Calculated properties

At the r²SCAN-L level, Mg2GaSi (space group Amm2) shows a mean atomic volume of 19 Å³ per atom. At the LDA+U level, Bi2 O6 Zn1 Zr1 (space group R3, No. 146) (remark: doubtful) shows a directionally averaged hole effective mass (harmonic mean) of 1.997 m_0. According to rVV10, Al1 Cl1 Se1 (space group P3m1, No. 156) has a mean atomic volume of 26 Å³ per atom. According to r²SCAN, rutile (titanium(IV) oxide) (remark: without LO-TO splitting) has a highest optical phonon frequency at Γ of 812 cm⁻¹. As measured, it has a highest zone-centre phonon of 826 cm⁻¹ (rutile, Raman-active B2g mode). According to optB86b-vdW, Ni1 Pt1 Ru1 W1 (space group I-4m2, No. 119) has a formation energy from the elements of -0.2 eV atom⁻¹. According to mBEEF, yttrium selenide fluoride (space group P4/nmm, No. 129) has a formation energy from the elements of -3.1 eV atom⁻¹. According to LAK, C16 Zr2Ni (uniaxial [110] strain of +2.25%) has a density of states within about 0.2 eV of the Fermi energy of 0.871 states/eV per atom. According to r²SCAN+D3(BJ), 1T-HfSe2 (space group P-3m1) (+4.5% shear strain between [1-100] and [0001]) has an energy relative to the unstrained structure of 1.505 meV atom⁻¹ and a stress in shear of 0.395 GPa.